DFT results

Q: What does optB88-vdW give for a free-standing 2D crystal of monoclinic HfZrTaSe$_6$ [#8] (1L nanosheet) (remark: doubtful: it includes the strain energy of another functional's geometry)?
A: The ΔE$_f$ is -1.13 eV/atom.

Q: What does DFT (LDA) give for BaSrZrTiO6 [F-43m] (remark: doubtful: it includes the strain energy of another functional's geometry)?
A: The ΔE$_f$ is -3.61 eV/atom.

Q: What does PBE+D3(BJ) give for trigonal W$_4$Se$_5$Te$_3$ [#156]?
A: The ΔE$_f$ is -0.35 eV/atom.

Q: What does DFT-PBEsol give for orthorhombic Hf$_2$ZrC$_3$ [#71]?
A: The ΔE$_f$ is -0.98 eV/atom.

When MgSiO3 (Pnma) is measured, the formation enthalpy is -1445.1 kJ/mol (perovskite, 298.15 K).
Q: What does DFT-PBEsol give for bridgmanite (MgSiO3) [Pnma] (remark: doubtful: it includes the strain energy of another functional's geometry)?
A: The ΔE$_f$ is -2.77 eV/atom.

Task: estimate the vdW-DF2 result for a free-standing 2D crystal of AlGaTeSe (remark: doubtful: it includes the strain energy of another functional's geometry).
Answer: ΔE$_f$ -0.50 eV/atom

Q: What does PBE+D3(BJ) give for Bi2Sb4Se6Te3 [C2/m]?
A: The ΔE$_f$ is -0.24 eV/atom.

Task: estimate the DFT (LDA) result for trigonal Cd$_3$Hg$_3$S$_3$TeSe$_2$ [#157] (remark: doubtful: it includes the strain energy of another functional's geometry).
Answer: ΔE$_f$ -0.37 eV/atom

Q: What does optB88-vdW give for monoclinic PdTa$_2$S$_3$Se$_3$ [#8] (remark: doubtful: it includes the strain energy of another functional's geometry)?
A: The ΔE$_f$ is -0.83 eV/atom.

Q: What does DFT-PBE give for In4AlP3As2 [R3m]?
A: The ΔE$_f$ is -0.29 eV/atom.

As measured, NaNbO3 (orthorhombic, Pbcm) has a formation enthalpy of -1287 kJ/mol (298 K).
Q: What does WC give for NaNbO3 [R3c]?
A: The ΔE$_f$ is -2.59 eV/atom.

Task: estimate the DFT (r2SCAN) result for a sheet of SnGeSb4Te8 (remark: doubtful: it includes the strain energy of another functional's geometry).
Answer: ΔE$_f$ -0.11 eV/atom

Q: What does SevenNet-l3i5 (machine-learned potential) give for Mg4ZnCdO6 [Cm]?
A: The ΔE$_f$ is -2.16 eV/atom.

Q: What does DFT-PBEsol give for HgIn$_2$S$_4$ thiospinel?
A: The ΔE$_f$ is -0.52 eV/atom.

Q: What does PET-OMAD-S (machine-learned potential) give for monoclinic Ga$_2$AlSbAs$_2$ [#8]?
A: The ΔE$_f$ is -0.26 eV/atom.

Q: What does PET-OMat-S (machine-learned potential) give for a free-standing 2D crystal of tetragonal In$_2$SbBi [#99] (1L nanosheet) (remark: doubtful: it includes the strain energy of another functional's geometry)?
A: The ΔE$_f$ is 0.13 eV/atom.